Calculated properties

PET-OMat, harmonic, on a structure that the potential relaxed and DFT didn't run on Sc3Ge2 (space group I4/mcm) finished: lowest optical phonon at Γ (negative if imaginary) by a learned potential = 63 cm⁻¹, highest phonon at Γ without the LO shift by a learned potential = 324 cm⁻¹, lowest phonon among the waves that double the cell (negative if imaginary) by a learned potential = 36 cm⁻¹, most imaginary phonon (negative, or 0 if there is none) by a learned potential = 0 cm⁻¹, top of the phonon spectrum by a learned potential = 324 cm⁻¹, mean phonon frequency by a learned potential = 168 cm⁻¹
PET-MAD, harmonic, on a structure that the potential relaxed and DFT didn't run on strontium magnesium aluminum nitride (Sr2MgAlN3) (space group P-1) finished: lowest optical phonon at Γ (negative if imaginary) by a learned potential = 84 cm⁻¹, highest phonon at Γ without the LO shift by a learned potential = 707 cm⁻¹, lowest phonon among the waves that double the cell (negative if imaginary) by a learned potential = 57 cm⁻¹, most imaginary phonon (negative, or 0 if there is none) by a learned potential = 0 cm⁻¹, top of the phonon spectrum by a learned potential = 745 cm⁻¹, mean phonon frequency by a learned potential = 339 cm⁻¹
PET-MAD, harmonic, on a structure that the potential relaxed and DFT didn't run on zinc gallium nitride (Zn3GaN3) (space group P21/c) finished: lowest optical phonon at Γ (negative if imaginary) by a learned potential = 52 cm⁻¹, highest phonon at Γ without the LO shift by a learned potential = 715 cm⁻¹, lowest phonon among the waves that double the cell (negative if imaginary) by a learned potential = 29 cm⁻¹, most imaginary phonon (negative, or 0 if there is none) by a learned potential = 0 cm⁻¹, top of the phonon spectrum by a learned potential = 735 cm⁻¹, mean phonon frequency by a learned potential = 316 cm⁻¹
PET-MAD, harmonic, on a structure that the potential relaxed and DFT didn't run on Co2In2Si3 (space group R-3m) finished: lowest optical phonon at Γ (negative if imaginary) by a learned potential = 8 cm⁻¹, highest phonon at Γ without the LO shift by a learned potential = 449 cm⁻¹, lowest phonon among the waves that double the cell (negative if imaginary) by a learned potential = -27 cm⁻¹, most imaginary phonon (negative, or 0 if there is none) by a learned potential = -27 cm⁻¹, top of the phonon spectrum by a learned potential = 473 cm⁻¹
PET-OMat, harmonic, on a structure that the potential relaxed and DFT didn't run on yttrium titanium boride (Y2Ti3B2) (space group P2/m) finished: lowest optical phonon at Γ (negative if imaginary) by a learned potential = 12 cm⁻¹, highest phonon at Γ without the LO shift by a learned potential = 780 cm⁻¹, lowest phonon among the waves that double the cell (negative if imaginary) by a learned potential = -91 cm⁻¹, most imaginary phonon (negative, or 0 if there is none) by a learned potential = -91 cm⁻¹, top of the phonon spectrum by a learned potential = 784 cm⁻¹
PET-MAD, harmonic, on a structure that the potential relaxed and DFT didn't run on indium tantalum oxide (InTaO) (space group P4mm) finished: lowest optical phonon at Γ (negative if imaginary) by a learned potential = -18 cm⁻¹, highest phonon at Γ without the LO shift by a learned potential = 577 cm⁻¹, lowest phonon among the waves that double the cell (negative if imaginary) by a learned potential = -165 cm⁻¹, most imaginary phonon (negative, or 0 if there is none) by a learned potential = -165 cm⁻¹, top of the phonon spectrum by a learned potential = 604 cm⁻¹
PET-MAD, harmonic, on a structure that the potential relaxed and DFT didn't run on barium lanthanum niobium oxide (BaLaNbO5) (space group P-1) finished: lowest optical phonon at Γ (negative if imaginary) by a learned potential = 68 cm⁻¹, highest phonon at Γ without the LO shift by a learned potential = 740 cm⁻¹, lowest phonon among the waves that double the cell (negative if imaginary) by a learned potential = 31 cm⁻¹, most imaginary phonon (negative, or 0 if there is none) by a learned potential = 0 cm⁻¹, top of the phonon spectrum by a learned potential = 764 cm⁻¹, mean phonon frequency by a learned potential = 290 cm⁻¹
PET-OMat, harmonic, on a structure that the potential relaxed and DFT didn't run on Zr-Co-Zn compound Zr3CoZn (space group Pmc21) finished: lowest optical phonon at Γ (negative if imaginary) by a learned potential = 65 cm⁻¹, highest phonon at Γ without the LO shift by a learned potential = 203 cm⁻¹, lowest phonon among the waves that double the cell (negative if imaginary) by a learned potential = -3 cm⁻¹, top of the phonon spectrum by a learned potential = 207 cm⁻¹
PET-MAD, harmonic, on a structure that the potential relaxed and DFT didn't run on iron silicide (FeSi3) (space group P2/m) finished: lowest optical phonon at Γ (negative if imaginary) by a learned potential = 159 cm⁻¹, highest phonon at Γ without the LO shift by a learned potential = 497 cm⁻¹, lowest phonon among the waves that double the cell (negative if imaginary) by a learned potential = 92 cm⁻¹, most imaginary phonon (negative, or 0 if there is none) by a learned potential = 0 cm⁻¹, top of the phonon spectrum by a learned potential = 497 cm⁻¹, mean phonon frequency by a learned potential = 294 cm⁻¹
a learned potential, harmonic, on a structure that the potential relaxed and DFT didn't run on bismuth oxide (Bi2O3) (space group P212121) finished: lowest optical phonon at Γ (negative if imaginary) by a learned potential = 32 cm⁻¹, highest phonon at Γ without the LO shift by a learned potential = 652 cm⁻¹, lowest phonon among the waves that double the cell (negative if imaginary) by a learned potential = 10 cm⁻¹, top of the phonon spectrum by a learned potential = 696 cm⁻¹, mean phonon frequency by a learned potential = 258 cm⁻¹, ratio of the lowest phonon gap's upper edge to its lower (1 if there is no gap) by a learned potential = 1.1
PET-MAD, harmonic, on a structure that the potential relaxed and DFT didn't run on Hf-Sn compound HfSn3 (space group Cmmm) finished: lowest optical phonon at Γ (negative if imaginary) by a learned potential = 28 cm⁻¹, highest phonon at Γ without the LO shift by a learned potential = 185 cm⁻¹, lowest phonon among the waves that double the cell (negative if imaginary) by a learned potential = 15 cm⁻¹, most imaginary phonon (negative, or 0 if there is none) by a learned potential = 0 cm⁻¹, top of the phonon spectrum by a learned potential = 185 cm⁻¹, mean phonon frequency by a learned potential = 110 cm⁻¹
PET-MAD, harmonic, on a structure that the potential relaxed and DFT didn't run on Hf(CO3)2 (space group Pa-3) finished: lowest optical phonon at Γ (negative if imaginary) by a learned potential = 50 cm⁻¹, highest phonon at Γ without the LO shift by a learned potential = 1565 cm⁻¹, lowest phonon among the waves that double the cell (negative if imaginary) by a learned potential = 38 cm⁻¹, most imaginary phonon (negative, or 0 if there is none) by a learned potential = 0 cm⁻¹, top of the phonon spectrum by a learned potential = 1601 cm⁻¹, mean phonon frequency by a learned potential = 567 cm⁻¹
PET-MAD, harmonic, on a structure that the potential relaxed and DFT didn't run on copper gold germanide (Cu2AuGe) (space group Pmma) finished: lowest optical phonon at Γ (negative if imaginary) by a learned potential = 9 cm⁻¹, highest phonon at Γ without the LO shift by a learned potential = 304 cm⁻¹, lowest phonon among the waves that double the cell (negative if imaginary) by a learned potential = 4 cm⁻¹, most imaginary phonon (negative, or 0 if there is none) by a learned potential = 0 cm⁻¹, top of the phonon spectrum by a learned potential = 304 cm⁻¹, mean phonon frequency by a learned potential = 144 cm⁻¹
a learned potential, harmonic, on a structure that the potential relaxed and DFT didn't run on WNiCu2 (space group Pmm2) finished: lowest optical phonon at Γ (negative if imaginary) by a learned potential = 11 cm⁻¹, highest phonon at Γ without the LO shift by a learned potential = 286 cm⁻¹, lowest phonon among the waves that double the cell (negative if imaginary) by a learned potential = 5 cm⁻¹, most imaginary phonon (negative, or 0 if there is none) by a learned potential = 0 cm⁻¹, top of the phonon spectrum by a learned potential = 295 cm⁻¹, mean phonon frequency by a learned potential = 171 cm⁻¹
PET-MAD, harmonic, on a structure that the potential relaxed and DFT didn't run on platinum copper antimonide (Pt4CuSb3) (space group P63/mmc) finished: lowest optical phonon at Γ (negative if imaginary) by a learned potential = 48 cm⁻¹, highest phonon at Γ without the LO shift by a learned potential = 205 cm⁻¹, lowest phonon among the waves that double the cell (negative if imaginary) by a learned potential = 27 cm⁻¹, most imaginary phonon (negative, or 0 if there is none) by a learned potential = 0 cm⁻¹, top of the phonon spectrum by a learned potential = 205 cm⁻¹, mean phonon frequency by a learned potential = 117 cm⁻¹
PET-MAD, harmonic, on a structure that the potential relaxed and DFT didn't run on In2SiTe5 (space group C2221) finished: lowest optical phonon at Γ (negative if imaginary) by a learned potential = 32 cm⁻¹, highest phonon at Γ without the LO shift by a learned potential = 404 cm⁻¹, lowest phonon among the waves that double the cell (negative if imaginary) by a learned potential = 16 cm⁻¹, most imaginary phonon (negative, or 0 if there is none) by a learned potential = 0 cm⁻¹, top of the phonon spectrum by a learned potential = 408 cm⁻¹, mean phonon frequency by a learned potential = 127 cm⁻¹